PBEsol predicts that CdCuO2 [P3m1] has a mean atomic volume of 13.5 Å³ per atom.
PBE gives tetragonal tungsten disilicide [I4/mmm] (uniaxial strain ∥ [001]: -2.4%) a density of electronic states g(E) within roughly 0.2 eV on either side of the Fermi level of 0.082 states/eV per atom, an energy relative to the unstrained structure of 13.84 meV/atom and a σ_uniaxial (tensile > 0) of -13.37 GPa.